First-principles data

r2SCAN on HSE06 geometries predicts that C on O's site next to a vacancy of O in monoclinic HfO2 [P21/c] (charge -1, spin 1/2, on the O site with 4 Hf at a mean 2.20 Å and the O site with 3 Hf at a mean 2.08 Å, about C1 symmetry, nucleus: Hf with 6 O at 2.09 to 2.29 Å and 1 C at 2.17 Å, 6.12 Å from the atom with the most spin) has a net unpaired spin inside the atomic Voronoi polyhedron of 0.017 electrons.